Computed values

At the PET-OMAD-S+D3(BJ) (machine-learned potential) level, Sc₂InAlN₄ in No. 156 shows an elastic constant C44 of 50.11 GPa, a Poisson's ratio (Hill average) of 0.371, a longitudinal speed of sound in a polycrystal of 6.707 km/s, a transverse speed of sound in a polycrystal of 3.041 km/s and an elastic Debye temperature of 431.9 K.

According to MACE-MPA-0 (machine-learned potential), BiSi2TaO8 in I-4m2 has an elastic constant C44 of 56.84 GPa.

According to MACE-MPA-0 (machine-learned potential), GaScIn2O6 in R3 has an elastic constant C44 of 63.57 GPa, a highest zone-centre vibration of the computed cell of 597.8 cm⁻¹, an energy of mixing from GaIn3O6 and GaSc3O6 in the R3 structure of 12.95 meV/atom, a Poisson's ratio (Hill average) of 0.315, a longitudinal speed of sound in a polycrystal of 6.411 km/s and a transverse speed of sound in a polycrystal of 3.333 km/s.

At the MACE-MPA-0 (machine-learned potential) level, ScInO₃ in No. 161 shows an elastic constant C44 of 70.87 GPa.